Computed values

Within r2SCANh, ordered MgSe0.2S0.8 (space group I4/m, no. 87) is found to have a calculated minimum direct energy gap of 4.11 eV, a crystal density of 3.02 g/cm³ and a formation energy ΔEcp relative to the most competing phases of 11 meV per atom. LiRhRuI6 (space group Fdd2, no. 43) was studied in r2SCAN+rVV10, where its magnetization M equals 0.00 μB/atom. Ca2CoFeO6 (space group I4/m, no. 87) was studied in r2SCAN+U, where its formation energy equals -2.05 eV per atom. Within r2SCAN+rVV10 with independent particles and HSE06's gap, LiLuBr2Cl2 (space group P2/c, no. 13) (gap: HSE06, wavelength: 589, thickness: 500) is found to have an IPA optical dielectric constant of 3.37. Cu2PtCl4F2 (space group C2/m, no. 12) was studied in DFT-HSE06, where its calculated energy band gap equals 2.63 eV. AgZnVO4 (space group Pc, no. 7) was studied in DFT-r2SCAN, where its calculated energy band gap equals 2.60 eV. Within DFT-PBE, Fe2O(PO4)F (space group Cc, no. 9) is found to have a volume per atom of 18.9 Å³/atom. Gd2O (space group Pn-3m, no. 224) was studied in DFT-r2SCAN, where its largest atom-resolved magnetic moment equals 7.01 Bohr magnetons, its magnetic polarization J equals 0.00 T, its magnitude of the spin polarisation P at the Fermi energy equals 0.0 % and its E(lowest non-FM order) − E(FM) equals -52.4 meV per magnetic atom. Within DFT-r2SCAN, RbVCl6 (space group F-43m, no. 216) is found to have a magnetization M of 0.00 μB/atom. Within r2SCAN+U, Cs2AgNiF6 (space group P4/mmm) is found to have a magnetization M of 0.00 μB/atom. MnSbSe2I (space group C2/m, no. 12) was studied in r2SCAN+rVV10, where its crystal density equals 5.68 g/cm³, its formation energy ΔEcp relative to the most competing phases equals -2 meV per atom and its cohesive energy equals 3.22 eV per atom. Ni2BeSi (space group P6_3/mmc, no. 194) was studied in DFT-r2SCAN, where its crystal density equals 6.14 g/cm³, its cohesive energy equals 4.84 eV per atom and its density of states at the Fermi level equals 0.348 per eV per atom. Mo2MnSi6 (space group C222, no. 21) was studied in the learned potential PET-OMATPES, at its own relaxed structure and not DFT's, where its volume after relaxation with a machine-learning potential only equals 12.73 Å³/atom, its formation energy E_f from a purely MLIP-based relaxation equals -0.314 eV per atom and its MLIP hull distance at the MLIP-optimized geometry equals 74 meV per atom. Within DFT-r2SCAN, MnFeCo3 (space group Cm) is found to have a crystal density of 8.22 g/cm³, a formation energy ΔEcp relative to the most competing phases of 45 meV per atom, a cohesive energy of 4.53 eV per atom and a density of states at the Fermi level of 0.46 per eV per atom. calcium magnesium tungstate (space group R3, no. 146) (start: r²SCAN) was studied in GW (G₀W₀@r2SCAN), where its calculated energy band gap equals 5.46 eV. La5Os4Cu4Br2 (space group P-3m1, no. 164) was studied in DFT-PBE, where its magnetization M equals 0.00 μB/atom. Within DFT-r2SCAN, KSn2IrS6 (space group P-31m, no. 162) is found to have a formation energy of -0.80 eV per atom. Cr2Pt4Ge (space group I4/mmm, no. 139) was studied in DFT-PBE, where its crystal density equals 14.57 g/cm³, its formation energy ΔEcp relative to the most competing phases equals 14 meV per atom, its cohesive energy equals 5.22 eV per atom and its density of states at the Fermi level equals 0.71 per eV per atom. Within r2SCAN+rVV10, Rb2NaHoF6 (space group Fm-3m) is found to have a volume per atom of 16.7 Å³/atom. Tl6SnI10 (space group P-31m, no. 162) was studied in DFT-HSE06, where its calculated minimum direct energy gap equals 1.18 eV. Cs4IO6(IO3)2 (space group R-3m) was studied in DFT-r2SCAN (remark: the magnetic order is undecided), where its magnetization M equals 0.16 μB/atom. Li6Ca3(BO3)4 (space group P312, no. 149) was studied in DFT-r2SCAN, where its magnetization M equals 0.00 μB/atom. strontium copper tellurate (space group I4/m, no. 87) was studied in DFT-PBE, where its magnetization M equals 0.10 μB/atom. BaSnS2 (space group P21/c) was studied in DFT-HSE06, where its calculated minimum direct energy gap equals 2.44 eV. When BaSnS2 (P21/c) is measured, the band gap is 2.4 eV (monoclinic).